DFT results

Calculations on hexagonal delafossite CuYO2 with r2SCAN yield a crystal density of 5.00 g cm⁻³, an energy relative to competing phases of 20 meV/atom and a cohesion energy of 6.02 eV per atom.

Calculations on Hf2Si2AsTe (Pmma) with r2SCAN yield a crystal density of 8.91 g cm⁻³, an energy relative to competing phases of 61 meV/atom, a cohesion energy of 5.25 eV per atom and a total DOS at the Fermi energy of 0.30 per eV per atom.

With HSE06, we obtain for Be7Cu16SrGe7SiSe32 (P-42m) a crystal density of 5.22 g cm⁻³.

Calculations on RuSrGe3 (I4mm) with r2SCAN yield a crystal density of 6.66 g cm⁻³, an energy relative to competing phases of 63 meV/atom, a cohesion energy of 4.37 eV per atom and a total DOS at the Fermi energy of 0.53 per eV per atom.

Calculations on wurtzite boron phosphide (P63mc) with r2SCAN+rVV10 yield a crystal density of 2.98 g cm⁻³, an energy relative to competing phases of 14 meV/atom and a cohesion energy of 5.41 eV per atom. In the lab, BP (F-43m) shows a density of 2.971 g/cm³. In the lab, BP (zincblende, F-43m) shows a cohesive energy of 5.2 eV per atom.

With r2SCAN, we obtain for Hf2O5H2 (P21/c) a crystal density of 8.31 g cm⁻³ and a cohesion energy of 6.35 eV per atom.

With r2SCAN+rVV10, we obtain for SrBi3 (Pm-3m) a crystal density of 9.38 g cm⁻³, an energy relative to competing phases of 35 meV/atom, a cohesion energy of 2.91 eV per atom and a total DOS at the Fermi energy of 0.42 per eV per atom.

With r2SCAN+U, we obtain for KNaMnAs2O6 (P21) a crystal density of 3.23 g cm⁻³.

With r2SCAN, we obtain for BaCa10Y2Hf16Cu6Te12Se (P4/mmm) a crystal density of 7.39 g cm⁻³, a cohesion energy of 4.92 eV per atom and a total DOS at the Fermi energy of 0.36 per eV per atom.

Calculations on olivine-type GaYCaO4 with r2SCAN yield a crystal density of 4.43 g cm⁻³, an energy relative to competing phases of -16 meV/atom and a cohesion energy of 6.02 eV per atom.

With r2SCAN, we obtain for Ti2BC (Pmma) a crystal density of 4.63 g cm⁻³, an energy relative to competing phases of 47 meV/atom, a cohesion energy of 6.72 eV per atom and a total DOS at the Fermi energy of 0.34 per eV per atom.

With r2SCAN+rVV10, we obtain for Cs6SbTe5O11F7 (P-1) a crystal density of 4.84 g cm⁻³ and an energy relative to competing phases of 16 meV/atom.

Calculations on KZr2N3 (I4/mmm) with PBEsol yield a crystal density of 4.71 g cm⁻³ and an energy relative to competing phases of -66 meV/atom.

With r2SCAN, we obtain for Ta2Ba2O7 (Fd-3m) a crystal density of 7.69 g cm⁻³, an energy relative to competing phases of 159 meV/atom and a cohesion energy of 6.77 eV per atom.

With r2SCAN, we obtain for Zr4Rb2O3N3 (P3m1) a crystal density of 6.07 g cm⁻³, an energy relative to competing phases of 144 meV/atom, a cohesion energy of 6.09 eV per atom and a total DOS at the Fermi energy of 0.25 per eV per atom.

With r2SCAN+rVV10, we obtain for Tl3ScIn2Se6 (C2/m) a crystal density of 7.13 g cm⁻³ and a cohesion energy of 3.64 eV per atom.

Calculations on Ni2SrGe2 (I4/mmm) (no spin) with r2SCAN+rVV10 yield a crystal density of 6.63 g cm⁻³, a cohesion energy of 4.51 eV per atom and a total DOS at the Fermi energy of 0.60 per eV per atom.

Calculations on Pb3AgK5I12 (Pm) with r2SCAN yield a crystal density of 3.96 g cm⁻³, an energy relative to competing phases of 22 meV/atom and a cohesion energy of 2.61 eV per atom.

Calculations on AgRa6S5 (P21/m) with r2SCAN+rVV10 yield a crystal density of 6.07 g cm⁻³, an energy relative to competing phases of 45 meV/atom, a cohesion energy of 4.27 eV per atom and a total DOS at the Fermi energy of 0.23 per eV per atom.

Calculations on Nb2Ti3O10 (P42/mnm) with r2SCAN+U yield a crystal density of 4.84 g cm⁻³ and an energy relative to competing phases of 1 meV/atom.

With r2SCAN, we obtain for Zr2Sc2GeS8 (C2/m) a crystal density of 3.37 g cm⁻³, an energy relative to competing phases of 44 meV/atom and a cohesion energy of 5.29 eV per atom.

With r2SCAN+U, we obtain for TiHfCa2O6 (P21/c) a crystal density of 5.59 g cm⁻³ and an energy relative to competing phases of 14 meV/atom.

Calculations on Mg4Te3Se (P-4m2) with r2SCAN+rVV10 yield a crystal density of 3.70 g cm⁻³, an energy relative to competing phases of 19 meV/atom and a cohesion energy of 3.31 eV per atom.

Calculations on Ti4NbOs (C2/m) with r2SCAN yield a crystal density of 8.05 g cm⁻³, an energy relative to competing phases of 24 meV/atom, a cohesion energy of 5.82 eV per atom and a total DOS at the Fermi energy of 1.15 per eV per atom.

Calculations on Ag2Cu4Nb3 (I4/mmm) with r2SCAN yield a crystal density of 9.18 g cm⁻³, an energy relative to competing phases of 81 meV/atom, a cohesion energy of 4.43 eV per atom and a total DOS at the Fermi energy of 0.44 per eV per atom.

With vdW-DF3-opt2, we obtain for GeSi16Se15S16 (P1) a crystal density of 3.15 g cm⁻³.

Calculations on CoGaB (Cmcm) with r2SCAN yield a crystal density of 7.36 g cm⁻³, an energy relative to competing phases of 204 meV/atom and a total DOS at the Fermi energy of 0.42 per eV per atom.

With PBEsol, we obtain for Z phase (NbCrN) a crystal density of 8.07 g cm⁻³, an energy relative to competing phases of -8 meV/atom and a total DOS at the Fermi energy of 0.38 per eV per atom.

Calculations on Zr9N10 (P63/mmc) with PBEsol yield a crystal density of 7.04 g cm⁻³, an energy relative to competing phases of 64 meV/atom and a total DOS at the Fermi energy of 0.21 per eV per atom.

With r2SCAN, we obtain for WBaS4 (I41/a) a crystal density of 4.31 g cm⁻³, an energy relative to competing phases of 65 meV/atom and a cohesion energy of 4.86 eV per atom.

Calculations on Cu44NiGe5 (Pmm2) with PBEsol yield a crystal density of 9.12 g cm⁻³, an energy relative to competing phases of 38 meV/atom and a total DOS at the Fermi energy of 0.32 per eV per atom.

Calculations on KCsSiAs2 (C2/m) with r2SCAN+rVV10 yield a crystal density of 3.62 g cm⁻³, an energy relative to competing phases of 12 meV/atom and a cohesion energy of 3.12 eV per atom.